Computed values

Crystal	Functional	Remark	Result
Zr₆₉Si₃₁ glass (at.%)	DFT (r2SCAN)	a learned potential made the glass	density 5.889 g/cm³; mean coordination 12.0; mean bond length 3.071 Å; formation energy -0.514 eV/atom
(ZnO)₀.₆₉(ZrO₂)₀.₁₉(HfO₂)₀.₁₂ glass	DFT (r2SCAN)	a learned potential made the glass	static dielectric constant 16.3
Ge₃₂Sb₁₂Se₅₆ glass (at.%)	r2SCAN+rVV10	a learned potential made the glass	density 4.795 g/cm³; Young's modulus 22.7 GPa; mean coordination 2.77; mean bond length 2.496 Å; formation energy -0.162 eV/atom
amorphous Sn50Hf30Si20 oxide	r2SCAN+rVV10	a learned potential made the glass	density 6.596 g/cm³; Young's modulus 119 GPa; mean coordination of the cations 5.65; mean bond length 2.019 Å; formation energy -2.53 eV/atom
Se₆₀Ge₄₀ glass	r2SCAN with HSE06's shift	a learned potential made the glass; this method failed a lab check: Tauc gap, between like materials	calculated Tauc gap 1.29 eV
(TiO₂)₀.₄₈(Ta₂O₅)₀.₂₁₃(La₂O₃)₀.₁₂(BaO)₀.₁₈₇ glass	r2SCAN with HSE06's shift	a learned potential made the glass	calculated Tauc gap 4.49 eV; refractive index at 633 nm 2.101
amorphous Hf77Si23 oxynitride with 5% N	DFT (r2SCAN)	a learned potential made the glass	static dielectric constant 14.8
(SiO₂)₀.₄(ZrO₂)₀.₃₁(Al₂O₃)₀.₁₄₈(B₂O₃)₀.₁₄₂ glass	r2SCAN with HSE06's shift	a learned potential made the glass	calculated Tauc gap 5.67 eV; refractive index at 633 nm 1.695
(SiO₂)₀.₈₂(MgO)₀.₁₂(GeO₂)₀.₀₆ glass	r2SCAN+rVV10	a learned potential made the glass	density 2.403 g/cm³; Young's modulus 67.9 GPa; mean coordination of the cations 4.06; mean bond length 1.686 Å; formation energy -2.88 eV/atom
HfO₂-ZrO₂ glass (molar ratio 95:5)	DFT (r2SCAN)	a learned potential made the glass	static dielectric constant 19.3
amorphous Fe40B35Co25	DFT (r2SCAN)	a learned potential made the glass	density 7.352 g/cm³; mean coordination 11.8; mean bond length 2.358 Å; formation energy -0.0455 eV/atom
Si₀.₉₅Mg₀.₀₅O₀.₇₆N₀.₇₉ glass	r2SCAN with HSE06's shift	a learned potential made the glass	calculated Tauc gap 4.71 eV; refractive index at 633 nm 1.787
Ge₂₄Se₅₆.₂S₁₉.₈ glass (at.%)	r2SCAN+D3	a learned potential made the glass	formation energy -0.137 eV/atom
(Nb₂O₅)₀.₆(HfO₂)₀.₄ glass	r2SCAN+rVV10	a learned potential made the glass	density 5.136 g/cm³; Young's modulus 78.2 GPa; mean coordination of the cations 5.82; mean bond length 2.003 Å; formation energy -3.03 eV/atom
Ga₁₄Ge₁₄Se₇₂ glass (at.%)	r2SCAN+rVV10	a learned potential made the glass	density 4.361 g/cm³; Young's modulus 17.9 GPa; mean coordination 2.68; mean bond length 2.395 Å; formation energy -0.265 eV/atom
(GeO₂)₀.₇₅₅(BaO)₀.₁₈₁(Nb₂O₅)₀.₀₆₄ glass	r2SCAN+rVV10	a learned potential made the glass	density 4.422 g/cm³; Young's modulus 51.8 GPa; mean coordination of the cations 4.99; mean bond length 2.082 Å; formation energy -2.13 eV/atom
Fe₆₇Y₂₁Co₁₂ glass (at.%)	DFT (r2SCAN)	a learned potential made the glass	density 6.566 g/cm³; mean bond length 2.778 Å; formation energy 0.0865 eV/atom
amorphous Hf52Y33Sc15 oxide	r2SCAN+rVV10	a learned potential made the glass	density 7.364 g/cm³; Young's modulus 135 GPa; mean coordination of the cations 6.35; mean bond length 2.173 Å; formation energy -3.80 eV/atom
(SiO₂)₀.₉₅₃(B₂O₃)₀.₀₄₇ glass	DFT (r2SCAN)	a learned potential made the glass	static dielectric constant 3.75
amorphous Fe61B21P18	DFT (r2SCAN)	a learned potential made the glass	density 6.692 g/cm³; mean coordination 11.3; mean bond length 2.417 Å; formation energy -0.0847 eV/atom
Si₀.₉₄Sr₀.₀₆O₀.₇₂N₀.₈₁ glass	DFT (r2SCAN)	a learned potential made the glass	static dielectric constant 7.16
amorphous Hf54Ta25La14Si7 oxide	r2SCAN+rVV10	a learned potential made the glass	density 8.123 g/cm³; Young's modulus 112 GPa; mean coordination of the cations 6.20; mean bond length 2.124 Å; formation energy -3.51 eV/atom
Ge₃₆As₂₁Te₂₅S₁₈ glass (at.%)	r2SCAN+rVV10	a learned potential made the glass	density 4.736 g/cm³; Young's modulus 30.0 GPa; mean coordination 2.94; mean bond length 2.513 Å; formation energy -0.00622 eV/atom
Ga₁₄As₂₆Se₆₀ glass (at.%)	r2SCAN+rVV10	a learned potential made the glass	density 4.536 g/cm³; Young's modulus 20.2 GPa; mean coordination 2.66; mean bond length 2.424 Å; formation energy -0.222 eV/atom